Computed values

- Ru2Co3Si5 [P4/mmm], (110) surface, 6.1 Å film: DFT-PBEsol electron work function 4.91 eV
- CuNiRh4S8 [F-43m]: PET-OMat-S (machine-learned potential) Voigt–Reuss–Hill shear modulus 29.26 GPa, Young's modulus (Voigt–Reuss–Hill average) 80.76 GPa, highest Γ-point phonon frequency of the simulation cell 373.1 1/cm, ΔE_mix vs. Fd-3m CuRh2S4 and Fd-3m NiRh2S4 4.665 meV per atom, polycrystalline Poisson's ratio ν (Hill average) 0.380, longitudinal acoustic velocity (polycrystalline average) 5.201 km s⁻¹
- cubic potassium hexachlororhenate(IV): DFT-PBE (remark: not the ground state) magnetic moment 0.33 μB per atom
- Hf2ZrTiN4 [P2/m], Sn substituting for Ti, 1 in 4: DFT-PBE lattice parameter along the a axis 5.543 Å, b-axis lattice constant 3.227 Å, c lattice constant 5.557 Å, average of the 6 shortest interatomic distances from the doping site 2.355 Å, volume change per atom 3.100 %
- anti-K2NiF4-type Ca4As2O, (100) face, slab thickness = 11.2 Å: hybrid DFT (HSE06) calculated minimum direct band gap 0.339 eV
- Cu3Au-type PdCu3, (111) face, slab thickness = 4.3 Å: PW91 electron work function 4.94 eV
- RbKGeF6 [P3m1], (11-20) face, slab thickness = 8.8 Å: DFT-PBE surface formation energy 0.30 J m⁻²
- RuNiSi2 [P2_1], (001) face, slab thickness = 4.6 Å: DFT-PBE electron work function 4.49 eV
- Ge3Si7 [R3m], Al at the Ge position (site 2 of 3), 1 of 9 replaced: DFT-PBE energy of substitution 0.73 eV
- Cd3ZnSe4 [P-43m]: SCAN calculated electronic band gap 0.99 eV
- PtNiAl2 [P4/mmm], (110) face, slab thickness = 6.3 Å: DFT-PBEsol electron work function 4.80 eV
- YScTa2O8 [P2], neutral O monovacancy (next to 1 Sc, 1 Ta and 1 Y), 24-atom host supercell: DFT (r2SCAN) calculated max. energy gap near EF 3.183 eV, calculated ε(lowest unoccupied) − ε(highest occupied) 1.162 eV